| Crystal | Space group | Case | Theory | Remark | Work function [eV] |
|---|---|---|---|---|---|
| ZnPdMg4 (100) surface | C2/m | 20.1 Å slab | DFT (PBEsol) | - | 2.5 |
| Hf4Se4Te3S | P3m1 | nanosheet, N = 2 layers | optB88-vdW | doubtful | 5.1 |
| alpha-VSr2O4 (001) surface | I4/mmm | 12.6 Å slab | r2SCAN+rVV10 | - | 2.1 |
| WTaGe2Si2 (010) surface | Amm2 | 7.0 Å slab | DFT (PBEsol) | - | 4.3 |